Calculated properties

Within RPBE at r2SCAN's lattice, a complex of the C interstitial and the H interstitial in diamond cubic Si (Fd3̄m) (charge state +1, Cs symmetry) is found to have a bond length C-H (at the defect, 64-site cell, one k-point) of 1.105 Å.

Within DFT-r2SCAN, Cu at the Σ13 (431)[-111] symmetric tilt grain boundary in bcc Mo (substituting for Mo 2.9 Å from the boundary plane, one solute atom per 1.01 nm²) (remark: this method missed its lab check) is found to have a segregation energy from a substitutional site in bulk Mo (negative if bound) of -0.13 eV.

Within r2SCAN+rVV10, wurtzite Al0.75Sc0.25N with Ti on 18.8% of the cation sites and compensating vacancies on 6.25% of the cation sites (stress-free, one quasi-random Al24Sc12Ti9N48 cell) (remark: not checked against measurements) is found to have a lattice constant a of 3.327 Å and a lattice constant c of 4.713 Å.

Within LAK on r2SCAN geometries, an O atom (bonded to 2 Ga and 1 Zn at 1.84 to 1.92 Å) in amorphous In-Ga-Zn oxide (In:Ga:Zn = 2:3:1) (defect-free, quenched sample 2) (remark: such values missed their lab check; a learned potential made the glass) is found to have a quadrupole coupling C_Q of ¹⁷O of 4.75 MHz.

a pair of neutral Y and In atoms in vacuum (lowest-energy state found, separate α and β spatial orbitals) was studied in scalar-relativistic ωB97M-V (remark: unlike r2SCAN's), where its net number of unpaired spins (0.3 Å apart) equals 2, its net number of unpaired spins (0.8 Å apart) equals 0.00, its net number of unpaired spins (1.4 Å apart) equals 0.00 and its net number of unpaired spins (1.8 Å apart) equals 0.00.

Within DFT-r2SCAN, an O atom (bonded to 2 In and 2 Ga; 3.33 Å from the defect) at interstitial H (charge -1; as a hydroxyl; nearest metals Ga at 2.4 Å, Zn at 2.6 Å, Zn at 2.6 Å, In at 2.8 Å and Ga at 2.9 Å) in amorphous 2:2:1 indium-gallium-zinc oxide (remark: not checked against measurements; a learned potential made the glass; it may ionize in a larger cell; metals trap two of the electrons, and in HSE06 such forms are almost never as stable as charge +1; without the cell's charged background, about 0.2 eV higher per unit of positive charge; with the core hole its sign may differ) is found to have an initial-state O 1s binding-energy shift (relative to its element's mean in the defect-free film) of -0.19 eV and an initial-state O 1s binding-energy shift (relative to the same atom without the defect) of 0.01 eV.

Within DD-PBE0 on HSE06 geometries, the H interstitial in baddeleyite (ZrO₂) (charge 0, spin 1/2, about C1 symmetry, nucleus: Zr with 7 O at 2.05 to 2.30 Å, 5.71 Å from the atom with the most spin) (remark: this charge is never the stable one) is found to have a net spin on the atom (in its Voronoi cell) of 0.008 electrons.

a pair of neutral He and Ta atoms in vacuum (Φ = V/VC, with VC the bare-nucleus Coulomb repulsion, lowest electronic state found) was studied in scalar-relativistic r2SCAN (remark: not checked against measurements; lacks spin-orbit coupling, which matters here), where its screening function (1.2 Å apart) equals 0.00477, its screening function (1.3 Å apart) equals 0.00322, its screening function (1.4 Å apart) equals 0.00216, its screening function (1.5 Å apart) equals 0.00147, its screening function (1.6 Å apart) equals 0.00101 and its screening function (1.8 Å apart) equals 0.000549.

The band of the symmetric C-H stretch of CH3 bonded to C (one mode per cell) at the reacting site after the step EtSH → SEt* + H* (EtSH dissociates at a bond to H) on clean (0001) surface of cobalt (in-plane cell area of 0.8 nm²) was studied in rev-vdW-DF2 (remark: not checked against measurements; the product may have lower forms), where its infrared intensity (per cell, field normal to the surface) equals 4.6 km/mol.

the reaction of adsorbed cyclo[C(CH(CH₃)₂)CHCHC(CH₃)(O)CHCH] with adsorbed O to adsorbed cyclo[C(CH(CH₃)₂)CHCC(CH₃)(O)CHCH] and OH on Ru(101̄5) was studied in harmonic transition-state theory on RPBE//rev-vdW-DF2 (remark: a much lower path may exist), where its log10 of the forward rate constant in s⁻¹ (200 °C, per site at unit coverages) equals -8.3, its log10 of the forward rate constant in s⁻¹ (300 °C, per site at unit coverages) equals -4.6, its log10 of the forward rate constant in s⁻¹ (400 °C, per site at unit coverages) equals -2.1 and its log10 of the backward rate constant in s⁻¹ (300 °C, per site at unit coverages) equals 0.6.

Within scalar-relativistic CCSD(T), an isolated pair of neutral Ru and Os atoms (lowest electronic state found, classical scattering by the repulsive part of the potential, by centre-of-mass energy) (remark: not checked against measurements) is found to have a momentum-transfer cross section (at 100 eV) of 4.79 Å².

Within DD-PBE0 on r2SCAN geometries, interstitially incorporated Zn in amorphous Al₂O₃ (total charge +2, EF halfway between the band edges, sample mean over cells with the metal at each cell's lowest-energy site) (remark: not checked against measurements; a learned potential made the glass) is found to have a solution energy (against a free Zn atom) of -1.63 eV.

Within RPBE ΔSCF on r2SCAN+rVV10 geometries, a C atom (in CH3Al; bonded to 3 H and Al) of reacted AlMe3 (split into CH3Al (on W) and 2 × CH3 (on W)) on clean (110) surface of tungsten (adsorbate coverage of 0.88 per nm²) (remark: its lab check passed, but had no case like this; other products may be lower) is found to have a core-level C 1s binding energy (from the Fermi level, calibrated to one measured line) of 283.53 eV.

An In atom (bonded to 5 O; to 6 O without the defect; 2.96 Å from the defect) at an O vacancy holding two H (charge 0; as two H on metals; the missing O was bonded to 3 In and 1 Zn; nearest metals In at 2.0 Å, In at 2.5 Å, Zn at 2.5 Å, In at 2.7 Å and In at 2.8 Å) in amorphous 5:1:3 indium-gallium-zinc oxide was studied in LAK on r2SCAN geometries (remark: such values missed their lab check, which had only other elements; a learned potential made the glass; includes a lasting rearrangement of the glass), where its quadrupole coupling C_Q of ¹¹⁵In equals 308 MHz.

Within r2SCAN+rVV10, FE BaTiO₃ (tetragonal, P4mm, (001) orientation) between the Rh-terminated faces of two RhAl(001) electrodes shorted together (16 cation planes thick, ending in TiO2 below and BaO above, CsCl-type RhAl strained to fit the film, abrupt single-domain model, polarized toward the top interface, reached by spontaneous reversal from the opposite polarity, planes counted from the interface that the polarization points away from) (remark: not checked against measurements; the electrode is strained by up to 5.7%) is found to have a density of states at the Fermi level in cation plane 1 of 0.16 per eV per cation, a density of states at the Fermi level in cation plane 2 of 0.0061 per eV per cation, a density of states at the Fermi level in cation plane 3 of 0.0095 per eV per cation, a density of states at the Fermi level in cation plane 4 of 0.00016 per eV per cation, a density of states at the Fermi level in cation plane 5 of 0.00053 per eV per cation and a density of states at the Fermi level in cation plane 6 of 7e-06 per eV per cation.

Within DFT-PBEsol, 6-atom Ag cluster on α-cristobalite SiO₂(101) with 4.9 F per 100 Å² (most stable configuration found, no reaction with the surface) (remark: the same calculation in r2SCAN+rVV10 missed its lab check; a cluster changed between flat and heaped in this method) is found to have a binding energy per atom against isolated adatoms (positive if bound) of 1.62 eV, an energy per atom relative to the bulk metal of 1.42 eV, a binding energy per atom against free atoms (positive if bound) of 1.67 eV, an energy to split into adsorbed clusters of 4 and 2 atoms of 2.35 eV and an energy to split into adsorbed clusters of 3 and 3 atoms of 3.52 eV.

Within LDA on r2SCAN+rVV10 geometries, Si in place of Al at the 180° domain wall on (10-10) in wurtzite AlN (the zigzag inversion boundary IDB*, charge +1, one defect per 185 Å² of wall) (remark: not checked against measurements; uncorrected for its images' field, which can attract the wall) is found to have a binding energy to the wall (positive if they attract) of 0.095 eV and a size of its energy difference between the two domains of 0.000 eV.

A complex of a Cl-on-O substitution and the H interstitial in cuprite (Cu₂O) (lowest-energy configuration for each charge state) was studied in DFT-HSE06 (remark: the supercell may bias an open shell's anisotropy; it may have changed its form; not checked against measurements), where its transition level above the valence band top at +2% biaxial strain in the (001) plane in the most favourable orientation (0/-1) equals 1.807 eV.

Within LAK on r2SCAN geometries, an H atom (neighbours Ga at 1.98 Å (which has 3 O); nearest O at 2.51 and 2.60 Å; H at 0.843 Å) at an O vacancy holding two H (charge +1; as H2; the missing O was bonded to 3 Ga; nearest metals Ga at 1.8 Å, Ga at 2.2 Å, Ga at 2.3 Å, Ga at 3.3 Å and In at 3.4 Å) in a-In-Ga-O (cation ratio In:Ga = 1:1) (remark: not checked against measurements; a learned potential made the glass; it may ionize in a larger cell; this form is never the stable one in HSE06) is found to have an isotropic ¹H hyperfine coupling of 48.3 MHz, a principal ¹H hyperfine value (smallest in size) of 29.8 MHz, a principal ¹H hyperfine value (middle in size) of 31.8 MHz and a principal ¹H hyperfine value (largest in size) of 83.1 MHz.

An O atom (bonded to 2 In, 1 Ga and 1 Zn; 2.71 Å from the defect) at interstitial H (charge -1; as H on metal; nearest metals Zn at 1.6 Å, Zn at 1.9 Å, In at 2.5 Å, Zn at 2.7 Å and In at 2.8 Å) in a-InGaZnO₄ model prepared by cooling at 3 K/ps was studied in DFT-r2SCAN (remark: such values missed their lab check; a learned potential made the glass; usually not the lowest form at this charge; includes a lasting rearrangement of the glass; the sign means little, as η is near 1), where its quadrupole coupling C_Q of ¹⁷O equals -2.41 MHz and its field-gradient asymmetry η equals 0.92.

Within ωB97M-V//ωB97X-D3(BJ), gaseous Al(NiPr2) (name: (diisopropylamido)aluminium) (remark: not checked against measurements) is found to have an adiabatic ionization energy of 7.47 eV.

Within scalar-relativistic r2SCAN, a pair of neutral Se and Ba atoms in vacuum (lowest-energy state found, separate α and β spatial orbitals) is found to have a net number of unpaired spins (0.3 Å apart) of 2, a net number of unpaired spins (0.35 Å apart) of 2, a net number of unpaired spins (0.4 Å apart) of 0.00, a net number of unpaired spins (0.45 Å apart) of 0.00, a net number of unpaired spins (0.5 Å apart) of 2 and a net number of unpaired spins (0.6 Å apart) of 6.

Within PBE0-D3(BJ)//ωB97X-D3(BJ), the gas-phase dissociative electron attachment e⁻ + In(C5Me5) → In + C5Me5⁻ (remark: not checked against measurements) is found to have a thermochemical threshold energy at 0 K of 1.56 eV.

Within r2SCAN+rVV10 + transition-state theory with a kT/h prefactor, an O vacancy near the interface of SiO2 on Si(001) (model 2) (1.4 Å into the Si from interface 1, total charge 0, reaction: Si-Si + H2O → Si-OH + H-Si) (remark: one path at one site in one model; may include a change elsewhere in the stack; not checked against measurements) is found to have a log10 of the zero-point-corrected forward rate per second (at 125 °C) of -2.0, a log10 of the zero-point-corrected forward rate per second (at 400 °C) of 4.3, a log10 of the zero-point-corrected reverse rate per second (at 125 °C) of -4.3 and a log10 of the zero-point-corrected reverse rate per second (at 400 °C) of 3.0.

hydrogen interstitial defect in a-In-Zn-O, In/Zn = 1/5 (150-atom supercell, sample 3) was studied in DFT-HSE06 (remark: a learned potential made the glass; not checked against measurements; the RPA puts such levels lower in energy), where its transition level below conduction band (+1/-1, between each charge's most stable site, counting only the hydride at -1) equals -0.68 eV and its transition level below conduction band (+1/-1, between each charge's most stable site) equals -0.48 eV.

Within r2SCAN-D4//ωB97X-D3(BJ), the gas-phase dissociation Hf(MeCp)2 → Hf(MeCp) + MeCp (remark: not checked against measurements; a ground state's spin is unsure) is found to have a bond dissociation energy at 0 K of 4.54 eV.

Chromium replacing nickel at the pure edge (1/2)⟨110⟩ dislocation in Ni (Fm3̄m) (Burgers vector b = 1/2⟨110⟩, ξ = ⟨112⟩, glide on (111), linear defect density of 1 per 8.7 Å) was studied in RPBE (remark: the guest's moment changes sign between sites or methods), where its Hirshfeld moment of Cr (at the core) equals 2.38 μB.

the CH₃C(O)OOH + SiH(GeH₃)(SiH₃)₂ reaction yielding CH₃COOH + SiH(GeH₃)(SiH₃)(OSiH₃) in water (purely implicit solvation in pure water, undissociated molecules at 1 M) was studied in ωB97M-V/C-PCM//B3LYP-D4 (remark: checked against only a few measurements), where its Gibbs energy of reaction at 25 °C equals -483.1 kJ/mol.

A Zn atom (neighbours O at 1.86, 1.93 and 1.96 Å; nearest metal Ga at 2.52 Å; 2.68 Å from the defect) at an O vacancy holding one H (charge 0; as H on metal; the missing O was bonded to 1 Ga and 3 Zn; nearest metals Ga at 1.7 Å, Zn at 2.2 Å, Zn at 2.3 Å, Zn at 2.7 Å and Zn at 3.3 Å) in amorphous Ga-Zn oxide (Ga:Zn = 1:5) was studied in LAK on r2SCAN geometries (remark: a learned potential made the glass; it may ionize in a larger cell; this form is never the stable one in HSE06), where its net s spin on the atom (in its PAW sphere) equals 0.029 electrons, its net p spin on the atom (in its PAW sphere) equals 0.054 electrons and its net d spin on the atom (in its PAW sphere) equals 0.023 electrons.

the gas-phase DEA reaction AlCl(NH₂)₂ + e⁻ → Al(NH₂)₂⁻ + Cl was studied in ωB97M-V//ωB97X-D3(BJ) (remark: not checked against measurements), where its thermochemical threshold energy at 0 K equals 4.24 eV.

Al-terminated RuAl(100) slab with adsorbed cyclo[C(CH₂CH₃)CH₂CH₂CH₂CH₂] was studied in RPBE//rev-vdW-DF2 (remark: the same calculation in rev-vdW-DF2 missed its lab check), where its formation energy (against CH4(g) and H2(g)) equals 6.51 eV.

the gas-phase reaction MoCl3(OH)2 → MoCl2(OH)2 + Cl was studied in a collision-limit estimate on PBE0-D3(BJ) (remark: not checked against measurements), where its log10 of an upper bound on the high-pressure rate constant in s⁻¹ (200 °C) equals -9.6, its log10 of an upper bound on the high-pressure rate constant in s⁻¹ (300 °C) equals -5.0 and its log10 of an upper bound on the high-pressure rate constant in s⁻¹ (400 °C) equals -1.7.